Simulation summary

At the SevenNet-0+D3(BJ) (machine-learned potential) level, Cs₂BaZn₂S₄ (C2/m, No. 12) shows a softest optical mode frequency at q = 0 (negative if unstable) of 42.30 cm⁻¹. At the PET-OMat-S (machine-learned potential) level, SrIrGaO₆ (P312, No. 149) shows a softest optical mode frequency at q = 0 (negative if unstable) of 109.1 cm⁻¹. At the PBEsol level, W₄Mo₃ (I4/mmm, No. 139) shows a softest optical mode frequency at q = 0 (negative if unstable) of 79.16 cm⁻¹. At the PET-MAD-S 1.6 (machine-learned potential) level, Rb2SnH5F (I4mm) shows a softest optical mode frequency at q = 0 (negative if unstable) of 74.76 cm⁻¹. According to SevenNet-l3i5 (machine-learned potential), MgInH₅ (Immm, No. 71) has a softest optical mode frequency at q = 0 (negative if unstable) of -217.0 cm⁻¹. According to PET-OMat-S (machine-learned potential), LaEuTi₂O₆ (P4/mmm, No. 123) has a softest optical mode frequency at q = 0 (negative if unstable) of 39.32 cm⁻¹. According to PBEsol, Ca₂HfO₄ (I4/mmm, No. 139) has a softest optical mode frequency at q = 0 (negative if unstable) of -127.0 cm⁻¹, an ε_∞ (isotropic average) of 4.173, a static refractive index n(0) averaged over directions of 2.043 and a refractive index difference n_e − n_o of 0.055. According to SevenNet-0 (machine-learned potential), FePtPd₃Mn₃ (Pmm2, No. 25) (remark: not the ground state) has a softest optical mode frequency at q = 0 (negative if unstable) of 56.29 cm⁻¹.